DFT results

Formula & System & Method & Remark & Result \\
\hline
Ti(CH3CH(CH3)O)2(NH3) adsorbed on N/Ti-terminated TiN(100) & - & rev-vdW-DF2 & - & shortest bond from adsorbate Ti to surface N 1.92 Å; shortest bond from adsorbate Ti to surface Ti 2.84 Å; shortest bond from adsorbate O to surface Ti 2.17 Å; C-C bond length within the adsorbate 1.52 Å; Ti-O bond length within the adsorbate 1.95 Å; C-O bond length within the adsorbate 1.42 Å \\
t-phase HfO2 (P42/nmc) with 18.8% Lu (cation-site basis) and 4.69% compensating O vacancies (O-site basis) & fully relaxed, single Hf26Lu6O61 SQS & r2SCAN+rVV10 & this method missed its lab check; the tetragonal cell is distorted, and is tetragonal only on average; nearer to cubic than to tetragonal & mean static permittivity (at fixed strain) 26.5; lowest principal static permittivity (at fixed strain) 23.7; middle principal static permittivity (at fixed strain) 26.1; highest principal static permittivity (at fixed strain) 29.6 \\
N at the coincidence interface of Mo(110) with Ti(0001) & one solute atom per 1.05 nm², matched at 15:14 surface cells, rotated by 0.4°, Ti strained by 1.4% and -0.6% & DFT-PBEsol & the same calculation in r2SCAN missed its lab check; an idealized interface, with no sites tried inside the Ti; the partner has distorted & Rice-Wang change in the work of separation per solute atom (negative if embrittling) (solute on the Ti fracture surface) 0.18 eV \\
clean c-TaN(100) with a distorted structure & F atom (bonded to Ta of the surface; one of 4 alike) of reacted SF6 (split into F2S (on Ta) and 4 × F (on Ta)), 0.65 nm⁻² coverage & PBEsol ΔSCF on r2SCAN+rVV10 geometries & its lab check passed, but had no case like this; the thin slab distorts; the surface is metastable, as it has a lower form; the slab is probably too thin, so it may be 0.4 eV off; other products may be lower & core-level F 1s binding energy (from the Fermi level, calibrated to one measured line) 684.20 eV \\
(111) surface of silicon with one Cl atop every top-layer Si atom & etch step Cl(g) → Cl (on the site's own Si), with the surface's Si-Si and Si-Si (the named bond) parted (the first reaction of Cl• near the Si-Si back bond of (*Si)2SiCl2; once the site has reacted with 1 Cl2), 1.15 nm² supercell & RPBE//r2SCAN+rVV10 & r2SCAN+rVV10 missed its lab check on barriers; an adsorbed atom starts beneath the surface; another bond may react more easily; includes the strain of a crowded layer; semilocal DFT tends to lower or remove radicals' barriers & activation barrier (from the adsorbed state) 0.55 eV \\
amorphous In-Ga oxide (In:Ga = 3:1) & O atom (bonded to 3 In and 1 Ga; to 2 In and 1 Ga without the defect; 3.63 Å from the defect) at interstitial H (charge +1; as a hydroxyl; nearest metals In at 2.5 Å, In at 2.7 Å, In at 2.7 Å, In at 2.9 Å and In at 3.0 Å) & DFT-r2SCAN & such values missed their lab check; a learned potential made the glass; includes a lasting rearrangement of the glass & quadrupole coupling C_Q of ¹⁷O 4.18 MHz; field-gradient asymmetry η 0.74 \\
single Cr atom on freestanding InSe monolayer with one Se vacancy in the top Se layer & at the preferred binding site & r2SCAN+rVV10 & - & height above the sheet's mid-plane -0.08 Å; Bader charge of Cr 0.50 e; Hirshfeld moment of Cr 2.97 μB; net spin moment 2 μB; shortest Cr-In distance 2.64 Å; shortest Cr-Se distance 2.67 Å \\
wurtzite Al0.75Sc0.25N doped with O (6.25% of anion sites), charge-compensated by cation vacancies (2.08% of cation sites) & (0001) film, equibiaxial strain +2%, one SQS realization, cell contents Al35Sc12N45O3 & DFT (LDA) & not checked against measurements & longitudinal sound speed along c at open circuit 8.66 km/s \\
CH3NHC(a) → CH3NC(a) + H(a) on the Mo(110) facet & - & harmonic transition-state theory on RPBE//rev-vdW-DF2 & - & log10 of the forward rate constant in s⁻¹ (200 °C) 3.6; log10 of the forward rate constant in s⁻¹ (300 °C) 5.3; log10 of the forward rate constant in s⁻¹ (400 °C) 6.5; log10 of the backward rate constant in s⁻¹ (300 °C, per site at unit coverages) -0.9 \\
interstitial H in amorphous In-Ga-Zn-O with an In:Ga:Zn atomic ratio of 4:1:1 & N = 174 atoms, sample 2, EF − E_CBM = 0, with respect to ½H2 & DD-PBE0 & a learned potential made the glass; not checked against measurements & formation energy at the most stable site (charge +1) -0.93 eV; formation energy at the most stable site (charge -1, counting only the hydride at -1) 0.47 eV \\
gas-phase dissociative electron attachment e⁻ + Sn(NMe2)2 → Sn(NMe2)⁻ + NMe2 & - & PBE0-D3(BJ)//ωB97X-D3(BJ) & not checked against measurements & thermochemical threshold energy at 0 K 1.70 eV \\
the gas-phase dissociative electron attachment e⁻ + HfCpBr3 → HfBr3⁻ + Cp & - & PBE0-D3(BJ)//ωB97X-D3(BJ) & not checked against measurements & thermochemical threshold energy at 0 K 3.26 eV \\
gaseous W(PH3) & name: (phosphine)tungsten & ωB97M-V//ωB97X-D3(BJ) & a ground state's spin is unsure; the neutral has a lower form & ground-state spin multiplicity 5 \\
interstitial Cl in amorphous In-Ga-Zn oxide (In:Ga:Zn = 10:1:1) & at a site where it rests at charge -1 as a chloride ion, with Cl bonded to In at 2.59 Å, In at 2.82 Å, In at 2.86 Å, In at 2.91 Å, Fermi level at the conduction band minimum, against ½Cl2 & DD-PBE0 & a learned potential made the glass; not checked against measurements; one site in one model & formation energy (charge -1) 0.06 eV \\
bixbyite In2O3 & substitutional Cd on the In site (Cd_In), charge -1, on the In site with 6 O at 2.13 to 2.23 Å, atom: O with 3 In at 2.11 to 2.17 Å and 1 Cd at 2.35 Å, 2.3 Å from the defect & DFT-r2SCAN & - & Bader charge of O (ground state) -1.28 e; change in the Bader charge of O (from the perfect crystal) 0.01 e \\
vapor-phase conversion of BCl3 and AlH(CH3)2 into BHCl2 and Al(CH3)2Cl by exchange of ligands & - & r2SCAN-D4//ωB97X-D3(BJ) & not checked against measurements & reaction enthalpy at 298 K -99.0 kJ/mol \\
wz-GaN:Zn,Si with 16.7% Zn and 16.7% Si as percentages of all cation sites & (0001) film, equibiaxial strain 0%, one SQS realization (Ga32Zn8Si8N48), single polarization domain & DFT-r2SCAN & the same calculation in r2SCAN+rVV10 missed its lab check & piezoelectric constant d33,f of a clamped film (along its normal) 1.72 pm/V \\
clean (111) facet of Cu & reaction HfCp(NMe2)3 → C11H22HfN3* + H* (by C-H scission; HfCp(NMe2)3 = (cyclopentadienyl)tris(dimethylamido)hafnium) at a full inhibitor layer of CF3COOH (bound by CF3COOH → C2O2F3* + ½ H2; 6.1 per nm²), surface cell area 1.48 nm² & r2SCAN+rVV10 & not checked against measurements; a surface atom is drawn up, over an unknown barrier; the inhibitors move aside, over an unknown barrier & reaction energy (from the separated reactants to the adsorbed products) 1.28 eV \\
gas-phase reaction HfCl3(OMe) → HfCl3 + OMe & - & PBE0-D3(BJ) & not checked against measurements & bond dissociation enthalpy at 298 K 491.0 kJ/mol; reaction entropy at 298 K and 1 bar 163 J/(mol K) \\
gas-phase ion-pair formation e⁻ + Hf(iPr)Cl3 → Hf(iPr)Cl2⁺ (rearranged) + Cl⁻ + e⁻ & - & r2SCAN-D4//ωB97X-D3(BJ) & not checked against measurements & thermochemical threshold energy at 0 K 8.44 eV \\
Sr-doped rocksalt ZnO with 4.17% of the cation sites substituted & fully relaxed, single Zn46Sr2O48 SQS & HSE06 on r2SCAN+rVV10 geometries & not checked against measurements & highest filled level relative to the wurtzite phase's (aligned at the anions) 0.00 eV; lowest empty level relative to the wurtzite phase's (aligned at the anions) 0.19 eV \\
aqueous cleavage of the Si-As bond of Si(OH)3-AsH2 (a cluster model of arsenic-doped silicon) by OH⁻ & associative attack at 1 molar etchant, with 3 more water molecules included explicitly & ωB97M-V/SMD//B3LYP-D4 & this method missed its lab check & Gibbs energy of the reactant complex relative to the separated reactants (25 °C) -12.9 kJ/mol; Gibbs energy of the first transition state relative to the separated reactants (Si-O forms and H transfer, 25 °C) 42.0 kJ/mol; Gibbs energy of the first intermediate relative to the separated reactants (adduct, 25 °C) 2.5 kJ/mol; Gibbs energy of the second intermediate relative to the separated reactants (with the bond broken and a new group on the center, 25 °C) -44.8 kJ/mol; Gibbs energy of the third transition state relative to the separated reactants (H transfer, 25 °C) -26.4 kJ/mol; Gibbs energy of the product complex relative to the separated reactants (25 °C) -87.9 kJ/mol \\
gas-phase dissociative ionization e⁻ + thiophene → C4H3S (SMILES [c]1ccsc1) + H⁺ + 2 e⁻ & - & ωB97M-V//ωB97X-D3(BJ) & not checked against measurements & thermochemical threshold energy at 0 K 18.42 eV \\
dissociative electron attachment to gas-phase CHFCl2 yielding F⁻ and CHCl2 & - & ωB97M-V//ωB97X-D3(BJ) & not checked against measurements & thermochemical threshold energy at 0 K 1.31 eV \\